crystal & case & theory & remark & infrared intensity (per cell, field normal to the surface) [km/mol] \\
\hline
α-cristobalite SiO$_{2}$(101) with a single-silanol density of 4.9 nm⁻² & band of the bend of OH bonded to Si (mixed with the Si-O stretch of OH bonded to Si; motion of the slab's own bonds; the 2nd highest in wavenumber of 3 such; one mode per cell) at the reacting site before the step B-O-H* + HfCl4 → B-O-HfCl3* + HCl (earlier: BCl3 binds at O-H and loses Cl as HCl, then H2O replaces the grafted group's Cl with OH, releasing HCl (twice)), simulation cell of 1.6 nm² & rev-vdW-DF2 & not checked against measurements & 17 \\